amorphous In-Ga-Zn oxide (In:Ga:Zn = 2:1:1), O atom (bonded to 3 In and 1 Ga at 1.91 to 2.51 Å), defect-free, quenched sample 2; r2SCAN with semicore states (remark: such values missed their lab check; a learned potential made the glass); oxygen-17 quadrupolar coupling C_Q: -2.64 MHz
H-terminated Si(100)-(2×1) with one H per dimer atom, reaction Si-H* + CoCp2 → Si-Co(C5H5)* + CpH (ligand exchange on a hydrogen-ended surface), surface supercell of 1.18 nm²; transition-state theory on r2SCAN+rVV10 (remark: not checked against measurements; a spin crossing wasn't calculated; the products lie above the transition state); log10[k(100 °C)/s⁻¹], starting from the adsorbed state: -4.9; log10[k(200 °C)/s⁻¹], starting from the adsorbed state: -1.1; log10[k(300 °C)/s⁻¹], starting from the adsorbed state: 1.4; log10[k(400 °C)/s⁻¹], starting from the adsorbed state: 3.2
O-precovered Mo(110) (θ_O = 0.5 ML, 2×1, threefold hollows) after Cl adsorption to a coverage of 3.6 nm⁻², reaction HCl(g) → Cl(surface) + 1/2 H2(g), cell area 1.12 nm²; rev-vdW-DF2//r2SCAN+rVV10 (remark: r2SCAN+rVV10 missed its lab check; a rebuilt layer, which a real surface needn't reach); mean ΔE_rxn from zero up to this coverage: -1.57 eV
step Co(CH2CHCH2)* + O* ⟶ CH2CHCH2O* + Co* on the Co(0001) slab; RPBE//rev-vdW-DF2 (remark: this method puts whole depositions too far uphill); reaction energy for separately adsorbed reactants and products: 0.65 eV
amorphous In-Ga-Zn oxide (In:Ga:Zn = 1:1:4), Zn atom (neighbours O at 1.96, 1.98, 1.99 and 2.01 Å; nearest metal Zn at 2.89 Å; 2.5 Å from the defect) at interstitial H (charge +1; as a hydroxyl; nearest metals Zn at 2.3 Å, Zn at 2.5 Å, Zn at 2.5 Å, In at 2.6 Å and Ga at 2.7 Å); r2SCAN meta-GGA (remark: such values missed their lab check; a learned potential made the glass); C_Q (e²qQ/h) of ⁶⁷Zn: 7.1 MHz; η (EFG): 0.82
a-SiO2 with 1.4 free OH/nm², recoil ejection of H from the surface, 1.45 nm² slab at 0 K, outermost H with 1 bond to substrate O, launched at 7.391 eV along the outward normal, single run; r2SCAN molecular dynamics (remark: a learned potential made the glass); H kinetic energy perpendicular to the surface at 1.45 fs: 6.64 eV; H kinetic energy perpendicular to the surface at 3.06 fs: 4.26 eV; H kinetic energy perpendicular to the surface at 5.01 fs: 1.93 eV; H kinetic energy perpendicular to the surface at 8.22 fs: 0.71 eV; H kinetic energy perpendicular to the surface at 13.77 fs: 0.33 eV
non-crystalline HfO2, reaction Hf-O + H2 → Hf-H + H-O of one molecule with one Hf-O bond, at one 2 Å bond picked as typical, with the attacked Hf bonded to 5 O, and the leaving O to 4 Hf at angles of 102°, 108° and 123° to the bond, with the molecule beside it, before it reacts; r2SCAN+rVV10 (remark: a learned potential made the glass; other bonds change too); Hf–O distance (attacked atom to leaving atom): 1.99 Å; distance of the molecule's attacking hydrogen atom from the attacked hafnium atom: 2.77 Å; distance between the attacking H of the molecule and the transferred H: 0.76 Å; d(O_leaving–H_transferred): 2.32 Å
OH/Ir(111), clean surface, undissociated, 0.98 molecules/nm²; RPA@PBEsol//r2SCAN+rVV10; adsorption energy (negative if bound): -2.28 eV